Calculated properties

formula; space group; system; theory; remark; result
platinum dialuminide (PtAl2); No. 225; N bound to the Al vacancy, N coordinated by 4 Al, one Pt displaced from its lattice site onto the Al sublattice; r2SCAN meta-GGA; "not checked against measurements; a lower, broken-up form of the interstitial isn't counted"; "binding energy E_b between the vacancy and the N interstitial (zero-point vibrations omitted, positive if binding is favourable) 0.92 eV; ZPE-corrected binding energy of interstitial nitrogen to the vacancy (positive for attraction) 0.92 eV"
Mo; Im-3m; N trapped at a vacancy, N next to 5 Mo; r²SCAN+rVV10 on rescaled r²SCAN geometries; not checked against measurements; "binding energy E_b between the vacancy and the N interstitial (zero-point vibrations omitted, positive if binding is favourable) 2.05 eV; zero-point-corrected vacancy binding energy E_bind of interstitial N (ZPE from r2SCAN, positive when binding is favorable) 2.05 eV"
platinum (Pt); No. 225; bound vacancy–nitrogen pair, N coordinated by 4 Pt; PBEsol on rescaled r²SCAN geometries; "not checked against measurements; run without spin, though r2SCAN would give the crystal moments; a site further from the vacancy may bind it more"; "binding energy E_b between the vacancy and the N interstitial (zero-point vibrations omitted, positive if binding is favourable) 0.12 eV; zero-point-corrected vacancy binding energy E_bind of interstitial N (ZPE from r2SCAN, positive when binding is favorable) 0.12 eV"
cobalt metal (Co); No. 225; bound vacancy–nitrogen pair, FM, N coordinated by 5 Co; RPBE; not checked against measurements; "binding energy E_b between the vacancy and the N interstitial (zero-point vibrations omitted, positive if binding is favourable) 0.42 eV; ZPE-corrected binding energy of interstitial nitrogen to the vacancy (positive for attraction) 0.42 eV"